{"formula": "orthorhombic BiSeCl", "sg": "Pnma, no. 62", "xc": "DFT-HSE06", "theoretical band gap Eg [eV]": 2.36}
{"formula": "tetragonal PbBr₂", "sg": "P4/nmm, no. 129", "xc": "r2SCAN+rVV10", "net magnetization [μB per atom]": 0.00}
{"formula": "triclinic VSbO₄", "sg": "P1, no. 1", "xc": "r2SCAN+rVV10", "volume [Å³ per atom]": 11.5}
{"formula": "LiScO", "sg": "P4/nmm", "xc": "vdW-DF3-opt2", "net magnetization [μB per atom]": 0.00}
{"formula": "cubic RbK₂ScF₆", "sg": "Fm3̄m, no. 225", "xc": "DFT-r2SCAN", "theoretical band gap Eg [eV]": 6.80}
{"formula": "Sr3V2O8", "sg": "R-3m", "xc": "PBE0", "ΔEf [eV/atom]": -2.98}
{"formula": "monoclinic ordered Ba₀.₅Sr₀.₅PbO₃", "sg": "P2₁/m, no. 11", "xc": "DFT-r2SCAN", "ΔEf [eV/atom]": -1.91}
{"formula": "SrCu2O3", "sg": "Cmmm", "case": "gap: own, wavelength: 589, thickness: 500", "xc": "DFT-r2SCAN", "theoretical optical absorption edge minus bandgap [eV]": 0.32, "theoretical Kane parameter Ep for the transition across the lowest direct bandgap [eV]": 1.16, "optical birefringence at 589 nm": 1.269}